First-principles data

According to PBEsol, the (001) surface of PdPtTe2 in C2/m (6.8 Å film) (remark: doubtful: it includes the strain energy of another functional's geometry) has a surface energy γ of 0.79 J/m^2.